DFT results

Q: What does LAK on r2SCAN+rVV10 geometries give for HfS2(P-3m1):As_S 2.08%, 6.2×10²⁰ cm⁻³ (layered bulk, periodic dopants (q = 0), undoped r2SCAN+rVV10 cell, w/o SOC) (remark: not checked against measurements; the valence band edge is ill-defined)?
A: The calculated mean energy of the second-lowest minority-spin As p level in the gap (above the valence band edge) is 0.93 eV, the calculated bottom of the second-lowest minority-spin As p level in the gap (above the valence band edge) is 0.87 eV, the calculated top of the second-lowest minority-spin As p level in the gap (above the valence band edge) is 0.97 eV, the filling of the second-lowest minority-spin As p level in the gap is 0.0 % and the share on As of the second-lowest minority-spin As p level in the gap is 34 %.